First-principles data

| formula | symmetry | system | theory | remark | γ_surf [J/m²] |
|---|---|---|---|---|---|
| HfTi3C2N2 | R3m | (11-20) surface, 4.6 Å film | DFT-PBEsol | - | 3.54 |
| Pb2SO4F2 | C2/c | (001) surface, 8.2 Å film | MACE-MPA-0 (machine-learned potential) | - | 0.24 |
| ordered Sc0.5Al0.5N(001) slab | P4/nmm, No. 129 | film 8.4 angstroms in thickness | DFT-HSE06 | - | 0.99 |
| NbIr4Al5 | P4/mmm | (110) surface, 8.4 Å film | DFT-HSE06 | doubtful: it includes the strain energy of another functional's geometry | 2.23 |
| Fe-Al compound Fe2Al | P-3m1, No. 164 | (0001) surface plane, film 5.1 angstroms in thickness | DFT-HSE06 | doubtful: it includes the strain energy of another functional's geometry | 2.57 |
| Y2ZnAl | P4/mmm | (110) surface, 5.0 Å film | DFT-r2SCAN | - | 1.18 |
| BaPtTeO6(11-20) slab | P312, No. 149 | film 10.5 angstroms in thickness | DFT (LDA) | doubtful: it includes the strain energy of another functional's geometry | 1.55 |
| barium magnesium hydride (Ba2MgH6) | Fm-3m, No. 225 | (111) surface plane, film 13.8 angstroms in thickness | DFT-HSE06 | - | 0.27 |
| Hf6Al2N | Fm-3m | (111) surface, 5.0 Å film | DFT-r2SCAN | - | 1.93 |
| TlCuBiCl6 | C2 | (100) surface, 10.4 Å film | DFT-HSE06 | - | 0.13 |
| lanthanum rhodium germanide (LaRhGe) | C2/m, No. 12 | (001) surface plane, film 10.4 angstroms in thickness | WC | doubtful: it includes the strain energy of another functional's geometry | 1.01 |
| Mg2CdZn2S5 | I-4m2 | (100) surface, 7.8 Å film | HSEsol | doubtful: it includes the strain energy of another functional's geometry | 0.56 |
| Ca-Zn-Sn compound CaZnSn | Pnma, No. 62 | (001) surface plane, film 15.9 angstroms in thickness | MACE-MPA-0 (machine-learned potential) | - | 0.80 |
| ScSeS(100) slab | P-1, No. 2 | film 14.9 angstroms in thickness | DFT-HSE06 | - | 0.66 |
| Pd-Au compound Pd3Au4 | Immm, No. 71 | (010) surface plane, film 5.9 angstroms in thickness | DFT-HSE06 | doubtful: it includes the strain energy of another functional's geometry | 1.33 |
| ordered Cd0.8Hg0.2S0.8Te0.2(010) slab | Cm, No. 8 | film 6.3 angstroms in thickness | DFT-PBEsol | - | 0.37 |
| Ag2HgGeS3Te(010) slab | Cm, No. 8 | film 8.0 angstroms in thickness | HISS | doubtful: it includes the strain energy of another functional's geometry | 0.24 |
| lanthanum iron carbide (La3FeC3) | Cmcm, No. 63 | (010) surface plane, film 10.6 angstroms in thickness | HSE03 | doubtful: it includes the strain energy of another functional's geometry | 0.77 |
| YZnAsO | R-3m | (11-20) surface, 5.9 Å film | DFT-r2SCAN | - | 0.93 |
| Au-In-Sn compound Au8InSn2 | C2/m, No. 12 | (100) surface plane, film 14.7 angstroms in thickness | DFT-PBEsol | - | 0.63 |
| scandium copper silicide (ScCu2Si) | Cmcm, No. 63 | (001) surface plane, film 12.6 angstroms in thickness | DFT-r2SCAN | - | 1.81 |
| LaPdGeP(100) slab | P4/nmm, No. 129 | film 12.5 angstroms in thickness | vdW-DF-cx | doubtful: it includes the strain energy of another functional's geometry | 1.40 |
| BaCaCuO3 | C2/m | (100) surface, 18.6 Å film | SevenNet-l3i5 (machine-learned potential) | - | 0.48 |
| Hf-Fe-Pt-Al compound HfFePtAl | F-43m, No. 216 | (110) surface plane, film 4.4 angstroms in thickness | mBEEF | doubtful: it includes the strain energy of another functional's geometry | 1.87 |